PET-OMAD-S (machine-learned potential) gives GaBP2 in P-4m2 an elastic constant C44 of 86.62 GPa, a Poisson's ratio (Hill average) of 0.245, a Vickers hardness (empirical estimate) of 10.63 GPa, a longitudinal speed of sound in a polycrystal of 7.372 km/s, a transverse speed of sound in a polycrystal of 4.284 km/s and an elastic Debye temperature of 568.6 K.
MACE-MPA-0 (machine-learned potential) predicts that NbCo2Al in P4/mmm, No. 123 has an elastic constant C44 of 87.46 GPa, a Poisson's ratio (Hill average) of 0.311, a longitudinal speed of sound in a polycrystal of 6.483 km/s, a transverse speed of sound in a polycrystal of 3.394 km/s and an elastic Debye temperature of 480.3 K.
PET-OMAD-S (machine-learned potential) predicts that IrCu2Al3 in P4/mmm, No. 123 has an elastic constant C44 of 97.91 GPa and a Poisson's ratio (Hill average) of 0.350.
PBEsol predicts that Li2AuGa in F-43m has an elastic constant C44 of 59.59 GPa and a Poisson's ratio (Hill average) of 0.302.